Simulation summary

[r²SCAN on HSE06 geometries] wurtzite GaN (P6_3mc, no. 186), arsenic at the nitrogen position paired with iron at the gallium position, charge +2, spin 5/2, about Cs symmetry, nucleus: Fe with 3 N at 1.91 Å and 1 As at 2.32 Å, part of the defect and with the most spin (remark: transition-metal guests' couplings missed their lab check; a state with opposed spins is lower; not HSE06's ground state; not a gapped ground state in this method; the orbital term is left out, and may be large): ⁵⁷Fe isotropic HFC constant = -5.82 MHz, anisotropic ⁵⁷Fe hyperfine coupling constant b (A∥ = a + 2b) = -2.44 MHz
[ωB97X-D3(BJ)] the gas-phase ligand exchange Pt(CH2CHCH2)2 + SiH3N(CH3)2 → Pt(CH2CHCH2)(N(CH3)2) + SiH3CH2CHCH2: length of the newly formed Pt–N bond in the first product = 1.90 Å, Pt–N Mayer bond order in the first product (new bond) = 1.11, Hirshfeld charge q(Pt) in the first product = 0.22 e, r(Si–C) for the bond formed in the second product = 1.88 Å, Mayer bond order of the second product's new silicon–carbon bond = 1.03, Hirshfeld atomic charge of Si in the second reaction product = 0.31 e
[HISS] rutile (TiO2), technetium at the titanium position, total magnetization (μB): 3 for q = -2, 4 for q = -3 (remark: a lower electronic state was found; the carrier changes its orbital on the way; depends on the cell's size; the host also self-traps holes; such barriers missed their lab check, and real ones can be far lower): Marcus activation energy for hole capture by the defect in charge state -3 = 1.29 eV
[r²SCAN on HSE06 geometries] diamond cubic Si (Fd-3m, no. 227), substitutional gallium atom paired with a substitutional tellurium atom, charge 0, spin 1/2, about C3v symmetry, nucleus: Si with 4 Si at 2.35 to 2.36 Å, 3.65 Å from the atom with the most spin, mean of 6 alike (remark: the cell is far too small for this state; sensitive to the k-mesh): net spin within the atom's Voronoi cell = 0.011 electrons
[hybrid DFT (HSE06)] zinc-blende GaAs, nitrogen at the arsenic position paired with a vacant arsenic site, total magnetization (μB): 0 for q = +1, 1 for q = 0 (remark: one charge is never the lowest (negative U)): ΔQ (+1/0) = 4.90 amu^½ Å, largest single-atom relaxation between charge states +1 and 0 = 0.53 Å
[hybrid DFT (HSE06)] zircon-type HfSiO4, interstitial argon atom (remark: the carriers may be the host's own; a lower state may be missing; the guest may have taken a host atom's site; the host's gap may be too narrow; this method missed its lab check): (+2/0) transition level above the valence band = 1.70 eV, (+2/0) transition level below the conduction band = 5.55 eV
[hybrid DFT (HSE06)] near-interface V_O, monoclinic ZrO2(001) on amorphous SiO2, monoclinic ZrO2, 0.5 Å from interface 2, Si CN = 1, Zr CN = 2 (remark: one site in one model; a metastable level; a nearby site is lower; a lower state of another sort isn't counted; this method missed its lab check): ε(+2/+1) − E_VBM (monoclinic ZrO2) = 4.74 eV, E_CBM(monoclinic ZrO2) − ε(+2/+1) = 0.47 eV, +2/+1 CTL referenced to the VBM of amorphous SiO2 = 5.36 eV, E_CBM(a-SiO2) − ε(+2/+1) = 2.11 eV
[hybrid DFT (HSE06)] hexagonal La2O3 (P-3m1), Hf on La's site next to a vacancy of La, in its lowest form at each charge (remark: not checked against measurements): (0/-2) transition level above the valence band = 1.66 eV, pressure derivative of the (0/-2) level position above the valence-band maximum = 1 meV/GPa, rate of change with pressure of EC − ET for the (0/-2) level = 4 meV/GPa
[r²SCAN + T-matrix and Boltzmann transport] cubic BAs, chlorine at the arsenic position, defect charge +2, concentration 1e20 cm⁻³, carrier-phonon scattering not included (remark: this method missed its lab check on dopants that give free carriers; rough, as an atom is too loosely held to be harmonic): lattice thermal conductivity suppression (1 − κL/κL,0) at 300 K = 94 %, increase in thermal resistivity at 300 K = 11 m K/kW
[hybrid DFT (HSE06)] bixbyite In2O3 (Ia-3, no. 206), hafnium at the indium position paired with zinc at the indium position, charge +1, spin 1/2, on the In site with 6 O at a mean 2.19 Å and the In site with 6 O at a mean 2.19 Å, about C1 symmetry, nucleus: In with 6 O at 2.12 to 2.34 Å, 4.77 Å from the atom with the most spin (remark: a lower, rearranged state exists): quadrupolar coupling constant CQ of ¹¹⁵In = -119 MHz, asymmetry of the EFG tensor = 0.60, net spin within the atom's Voronoi cell = -0.002 electrons, s-projected spin magnetization within the atom's PAW sphere = -0.005 electrons, PAW-sphere p spin population of the atom = -0.002 electrons, d-projected spin magnetization within the atom's PAW sphere = 0.005 electrons
[harmonic transition-state theory on rev-vdW-DF2] Cl loss from MoOCl4* to form MoOCl3* and Cl* on the Si-terminated (112) facet of tetragonal-phase MoSi2 already carrying 16.9 Si adatoms per nm², 1.24 nm² of surface per periodic cell (remark: this method missed its lab check on clean surfaces' barriers; the surface itself rearranges; the layer rearranges into a lower form than its reference; the layer has a lower arrangement that the search missed; the barrier may be too high, as the path starts above the reactants' lowest state; the saddle has no imaginary mode on a rigid slab; counts from the reactant's rearranged layer; the saddle is mainly another motion than the bond's breaking; may be too fast, as any rise to the separated fragments isn't counted): decadic logarithm of the forward rate coefficient in s⁻¹ at 200 °C = 8.5, decadic logarithm of the forward rate coefficient in s⁻¹ at 300 °C = 9.4, decadic logarithm of the forward rate coefficient in s⁻¹ at 400 °C = 10.0
[HISS] a Si dangling bond (backed by three O) with added Br near the interface of SiO2 on Si0.75Ge0.25(001) strained to Si, 3.6 Å into the amorphous SiO2 from interface 2 (remark: one site in one model; the site was built around H, so may be tight; a lower structure may be missing; not checked against measurements): E_pass (vs. Br2 molecules, EF at Si0.75Ge0.25 midgap, exothermic if negative) = -3.16 eV, reaction energy for defect + HBr → passivated defect + 1/2 H2 (negative if exothermic), Fermi level at midgap of Si0.75Ge0.25 = -2.59 eV
[DD-r²SCAN] monoclinic Ga2O3, nitrogen at the oxygen position paired with a vacant gallium site, with the Ga site 4-coordinated by O (⟨d⟩ = 1.84 Å) and the O site 3-coordinated by Ga (⟨d⟩ = 1.87 Å), net spin moment 1 μ_B at q = -1, 0 μ_B at q = -2, q = -1 metastable (remark: one charge is never the lowest (negative U); the host also self-traps holes; from an extrapolated curve; such barriers missed their lab check, and real ones can be far lower): Eb,p (classical, CC diagram, q = -2 before capture) = 0.50 eV
[rev-vdW-DF2//r²SCAN+rVV10] HfF4(100), reaction Hf(tfac)2* + 2 F* → Hf vacancy + HfF2(tfac)2(g) (tfac = trifluoroacetylacetonate) at a top Hf atom (originally bonded to 6 F), 1.52 nm² cell (remark: not checked against measurements; a state may be metastable): desorption energy (E_des) of the etch product = 2.95 eV
[B3LYP-D4/C-PCM] second transition state in the aqueous cleavage of the Si-H bond of Si(SiH3)2(OH)-H (a cluster model of silicon) by HF with H3O⁺, 3 further explicit waters, etchant at 1 mol/L, its parts already together, associative path; at this point: Si-H breaks and 2 H transfers: Si–H_LG distance (LG: leaving group) = 1.744 Å, modulus of the imaginary frequency ωi = 871 1/cm
[LAK ΔSCF on r²SCAN geometries] amorphous In-Zn oxide (In:Zn = 1:2), Zn atom (neighbours O at 1.87, 1.95 and 2.14 Å; H at 1.57 Å; nearest metal Zn at 2.82 Å; 1.57 Å from the defect) at interstitial H (charge -1; as H on metal; nearest metals Zn at 1.6 Å, In at 1.9 Å, Zn at 2.1 Å, Zn at 2.6 Å and Zn at 3.2 Å) (remark: not checked against measurements; a learned potential made the glass; usually not the lowest form at this charge; without the cell's charged background, about 0.2 eV higher per unit of positive charge): Zn 2p core-level shift (CLS) from the mean Zn binding energy in the pristine film = -0.09 eV
[LDA + Kubo-Greenwood on PBEsol geometries] rhombohedral CaSi2 (R-3m, no. 166), randomly placed Si atoms on Ca sites, concentration 18% on the calcium sublattice, 6.1 per 100 sites overall, frozen ions, orientationally averaged (remark: the true value may be far higher, owing to localization; many defects may have changed form on relaxing; not fully relaxed): residual resistivity ρ0 = 246 uOhm cm, specific residual resistivity of the defects ρ0/c = 41 μΩ cm per % of sites
[hybrid DFT (HSE06)] C on Hf's site near the interface of amorphous HfO2 on amorphous InGaZn4O7, 1.2 Å into the amorphous HfO2 from interface 1, at a site bonded to 5 O (remark: one site in one model; includes a wider rearrangement of the stack; involves a charge at which the stack's own anions bond to each other; this method missed its lab check): +2/0 CTL referenced to the VBM of amorphous InGaZn4O7 = 1.62 eV, E_CBM(a-InGaZn4O7) − ε(+2/0) = 0.85 eV, +2/0 CTL referenced to the VBM of amorphous HfO2 = 1.36 eV, E_CBM(a-HfO2) − ε(+2/0) = 4.19 eV
[binary-encounter-Bethe (BEB) theory on G0W0 levels//ωB97X-D3(BJ)] gaseous Pt(CO)2(CNMe), name: dicarbonyl(methyl isocyanide)platinum (remark: not checked against measurements): electron collisional ionisation rate coefficient in a Maxwellian plasma with kT_e = 2 eV = 9.7e-16 m³/s, electron collisional ionisation rate coefficient in a Maxwellian plasma with kT_e = 3 eV = 6e-15 m³/s, electron collisional ionisation rate coefficient in a Maxwellian plasma with kT_e = 5 eV = 3.2e-14 m³/s, electron collisional ionisation rate coefficient in a Maxwellian plasma with kT_e = 10 eV = 1.5e-13 m³/s
[PBE0-D3(BJ)] the gas-phase reaction As(iPr)3 → AsH(iPr)2 + propene: absolute value of the TS imaginary frequency = 826 1/cm, C···H separation in the TS structure for the bond undergoing scission = 1.314 Å, As···C separation in the TS structure for the bond undergoing scission = 2.756 Å, d(As-H) of the forming bond in the transition state = 1.842 Å
[a mean-field microkinetic model on r²SCAN+rVV10//rev-vdW-DF2 (worse than guessing on published processes)] thermal ALD of Mo on Mo(110) using Mo(C6H6)2 and HCOOH, doses: 10 Pa for 2 s then 100 Pa for 10 s, with 5 s purges (remark: this model missed its lab check; the model has no sink for the precursor's carbon, so any that stays limits growth; saturation is unsure, as dense layers rebuild the surface; unlimited, CVD-like growth from an endless supply of gas, with solid MoO2 favoured; not yet steady): net growth per cycle (GPC) of Mo at 200 °C = 96 atoms/nm²
[LAK on r²SCAN geometries] a-In–Ga–Zn–O with cation ratio In:Ga:Zn = 1:3:2, In atom (bonded to 5 O; 3.89 Å from the defect) at an O vacancy (charge 0; the missing O was bonded to 1 In, 1 Ga and 2 Zn; nearest metals In at 1.5 Å, Zn at 1.8 Å, Ga at 2.0 Å, Zn at 2.5 Å and Ga at 3.6 Å) (remark: such values missed their lab check, which had only other elements; a learned potential made the glass): ¹¹⁵In NMR quadrupolar coupling parameter C_Q = 220 MHz
[binary-encounter-Bethe (BEB) theory on G0W0 levels//ωB97X-D3(BJ)] gaseous WHCl, name: chlorohydridotungsten (remark: not checked against measurements): total electron-impact ionization cross section Q_ion(70 eV) = 10.5 Å², total electron-impact ionization cross section Q_ion(100 eV) = 9.86 Å², total electron-impact ionization cross section Q_ion(200 eV) = 7.52 Å², total electron-impact ionization cross section Q_ion(500 eV) = 4.30 Å², total electron-impact ionization cross section Q_ion(1000 eV) = 2.57 Å²
[DFT-PBEsol] clean Al(111), band of the antisymmetric deformation of CH3 bonded to N (4 modes per cell) at the reacting site after the step SiMe3* → SiMe2* + Me* (earlier: SiMe3(NMe2) dissociates at its bond to NMe2), cell covering 1.1 square nanometres (remark: not checked against measurements; the product may have lower forms): out-of-plane IR intensity per cell = 10 km/mol